Calculated properties

| crystal | system | method | remark | ionisation energy (mean of both faces) [eV] | electron affinity (mean of both faces) [eV] | calculated band gap (counting any surface states) [eV] |
|---|---|---|---|---|---|---|
| slab model of the monoclinic HfO2 (-101) surface (P21/c, free-standing, 8 cation layers) | surface excess of 1 O per 35 Å² on each side, as peroxo species | HSE06 on r2SCAN+rVV10 geometries | not checked against measurements; the k-mesh can miss a band edge | 8.21 | 3.37 | 4.83 |